Computed values

- amorphous InGaZnO4, O atom (neighbours Ga at 1.84 Å (which has 4 O), In at 2.17 Å (6 O), In at 2.21 Å (4 O); 2.61 Å from the defect) at an O vacancy (charge +1; the missing O was bonded to 3 In and 1 Ga; nearest metals In at 2.0 Å, In at 2.1 Å, In at 2.4 Å, Ga at 2.4 Å and Ga at 2.9 Å): HSE06 on r2SCAN geometries (remark: a learned potential made the glass; this form is never the stable one in HSE06) s-projected atomic spin population (PAW sphere) 0.007 electrons, α minus β p-electron population in the atom's PAW sphere 0.050 electrons
- amorphous phase of In-Ga-Zn-O with 1:3:2 cation stoichiometry, O atom (neighbours Ga at 1.84 Å (which has 4 O), Ga at 1.84 Å (3 O), Ga at 2.03 Å (5 O); 3.23 Å from the defect) at an O vacancy holding one H (charge 0; as H on metal; the missing O was bonded to 2 Ga and 1 Zn; nearest metals Ga at 1.6 Å, Ga at 1.9 Å, Zn at 2.2 Å, Ga at 3.2 Å and Ga at 3.3 Å): LAK on r2SCAN geometries (remark: a learned potential made the glass; this form is never the stable one in HSE06) s-projected atomic spin population (PAW sphere) 0.006 electrons, α minus β p-electron population in the atom's PAW sphere 0.047 electrons
- amorphous phase of In-Ga-Zn-O with 4:2:3 cation stoichiometry, O atom (neighbours Ga at 1.85 Å (which has 4 O), Zn at 1.99 Å (4 O), In at 2.20 Å (5 O), In at 2.54 Å (4 O); 3.18 Å from the defect) at an O vacancy (charge +1; the missing O was bonded to 2 In and 2 Zn; nearest metals In at 1.9 Å, Zn at 2.2 Å, In at 2.3 Å, Zn at 2.6 Å and In at 3.4 Å): LAK on r2SCAN geometries (remark: a learned potential made the glass; this form is never the stable one in HSE06) s-projected atomic spin population (PAW sphere) 0.010 electrons, α minus β p-electron population in the atom's PAW sphere 0.074 electrons
- amorphous ternary oxide containing gallium and zinc in a mole ratio of 1 to 2, Ga atom (neighbours O at 1.82, 1.87 and 1.88 Å; nearest metal Zn at 2.85 Å; 1.79 Å from the defect) with the most spin in its sphere at an O vacancy (charge +1; the missing O was bonded to 1 Ga and 2 Zn; nearest metals Zn at 1.4 Å, Ga at 1.8 Å, Zn at 3.0 Å, Zn at 3.3 Å and Ga at 3.4 Å): r2SCAN meta-GGA (remark: a learned potential made the glass; this form is never the stable one in HSE06) s-projected atomic spin population (PAW sphere) 0.098 electrons, α minus β p-electron population in the atom's PAW sphere 0.111 electrons, spin-up minus spin-down d occupation in the atom's PAW sphere 0.004 electrons